Computed values

We ran PBEsol on NaMg2AlS4 in I-42m and found that its calculated smallest direct gap is 3.285 eV.